Task: estimate the SCAN result for Ge2SSe in Pmn21 (remark: doubtful: it includes the strain energy of another functional's geometry).
Answer: E_form -0.2 eV per atom

Task: estimate the r2SCAN result for a neutral Fe-site vacancy in CsFeS2 in Imm2, No. 44 (32-atom host supercell, chemical potentials taken from the elemental phases).
Answer: formation energy E_f 4.4 eV

Q: What does PBE give for Sr2ZrTiO6 in I4/m, No. 87?
A: The theoretical Eg is 2.6 eV.

Task: estimate the PBEsol+D3(BJ) result for a two-dimensional structure of Bi2InSbTe6 (remark: doubtful).
Answer: E_vac − E_VBM 5.3 eV

Q: What does HSE06@PBE give for Ge on the Si site in Zr3Si3N8 in R3, No. 146 (1 out of 6)?
A: The theoretical largest eigenvalue gap in the neighborhood of the Fermi level is 3.061 eV and the theoretical HOMO-LUMO gap is 3.061 eV.

Task: estimate the PBE result for CrGeTe2 in P-3m1, No. 164.
Answer: volume per atom 25 Å³ per atom

Q: What does PBEsol give for InBi in P4/nmm, No. 129?
A: The electronic density of states near the Fermi level (within about 0.4 eV) is 0.342 states/eV per atom.

Q: What does PBEsol give for Rb on the Ag site in AgCrSe2 in R3m, No. 160 (1 out of 7)?
A: The substitution energy E_sub is -1.1 eV.

Q: What does PBE give for the (110) BaHfZn2 surface in P4/mmm, No. 123 (7.5 Å thin film)?
A: The specific surface energy is 0.7 J/m2.

Q: What does PBE give for Al2TaNbO8 in Cm, No. 8?
A: The electron effective mass m* is 1.55 m₀.

Task: estimate the LDA (VWN) result for the (110) PtNiAl2 surface in Pmmm, No. 47 (6.4 Å thin film) (remark: doubtful).
Answer: electronic density of states near the Fermi level (within about 0.2 eV) 0.479 states/eV per atom

Q: What does r²SCAN+D4 give for spinel MgIn2O4 in Fd-3m?
A: The harmonic mean of the directional hole effective masses is 1.420 m₀.